Ag2 Al1 Ga1 S4 (space group I-4) by SevenNet-l3i5+D3(BJ) (machine-learned potential) => cell volume per atom 21 Å³/atom
Ag2 Al1 Ga1 Se4 (space group Pc) by GGA-PBEsol => hole eff. mass (directional harmonic avg.) 0.258 m_e, AgAlSe2–AgGaSe2 mixing energy (Pna21 endmembers as reference) 1.323 meV per atom
S1 Te1 W1 (space group Cm), neutral Te on the S site (site 4 of 4), 24-atom cell, chemical potentials of the pure elements by r²SCAN+rVV10 => energy of formation 1.2 eV
Mn1 Ti2 V2 (space group I4/mmm) by MACE-MPA-0 (machine-learned potential) => cell volume per atom 14 Å³/atom
Ca1 Ga1 Sc1 (space group P4/nmm), neutral vacant Ca site, periodic cell with 24 atoms by vdW-DF-cx => density of states N(E) averaged over approximately EF ± 0.4 eV 0.878 states/eV per atom
(10-10)-oriented Co4 Ta1 W1 surface (space group P63mc), slab thickness = 12.1 Å by r²SCAN => E_surf 3.2 J/m^2
CdHg2S2Se (space group Cmc21), (010) surface, 3.6 Å film by PET-MAD-S 1.6 (machine-learned potential) => E_surf 0.2 J/m^2
Al3 As1 B1 P3 (space group Pmm2), Si substituting for P (next to 2 Al and 2 B), 1 out of 12 by GGA-PBEsol => ΔE_sub 1.6 eV
(1 0 0)-oriented Ag4 Cu3 surface (space group I4mm), slab thickness = 5.6 Å by HISS (remark: doubtful: the cells may differ in a second way, such as a distortion that only some of them made, so their differences needn't come from the stated change) => density of states N(E) averaged over approximately EF ± 0.2 eV 0.245 states/eV per atom
ordered AlP0.8Sb0.2 (space group Imm2) by DD-RSH-CAM => calculated electronic band gap 1.2 eV
tetradymite-type Sb2SeTe2 (space group R-3m), Ga substituting for Sb, 1 in 14 by MS0 (remark: doubtful: it includes the strain energy of another functional's geometry) => ΔE_sub 0.0 eV
Cd1 Pb1 Se4 Sn2 (space group Pm), Ga substituting for Sn (site 2 of 2), 1 out of 8 by rVV10 => lattice parameter a 4.339 Å, unit cell dimension b 4.318 Å, unit-cell parameter c 11.92 Å, mean dopant–neighbour distance over the 6 closest atoms 3.017 Å, relative change in mean atomic volume -0.905 %